First-principles data

| formula | case | functional | remark | result |
|---|---|---|---|---|
| amorphous InGaZnO₄ (a-InGaZnO₄) | Zn atom (neighbours O at 1.95, 1.99, 1.99 and 2.22 Å; nearest metal Ga at 3.03 Å; 2.03 Å from the defect) at an O vacancy (charge +1; the missing O was bonded to 1 In, 1 Ga and 2 Zn; nearest metals Ga at 1.9 Å, Zn at 2.0 Å, In at 2.5 Å, Zn at 2.6 Å and Zn at 3.3 Å) | HSE06 on r²SCAN geometries | a learned potential made the glass; it may ionize in a larger cell; this form is never the stable one in HSE06 | site-projected s spin magnetisation (PAW sphere) 0.017 electrons; p-orbital spin population in the atom's PAW sphere 0.016 electrons; local d spin magnetization in the PAW sphere 0.007 electrons |
| amorphous SiO₂ with 4.1 OH groups/nm² | C atom (in a molecule with no bond to the surface; bonded to 2 H, C and Si) of intact adsorbed Si(nPr)(OMe)3, surface concentration Γ = 0.69 nm⁻² | r²SCAN+rVV10 | one small patch, and a learned potential made the glass; the surface is metastable, as it has a lower form | length of the shortest carbon–hydrogen bond 1.09 angstrom; max. C-H bond distance 1.10 angstrom; C-C bond distance 1.53 angstrom; bond distance R(C–Si) 1.84 angstrom; height above the topmost non-hydrogen atom of the adsorbate-free surface -0.8 angstrom |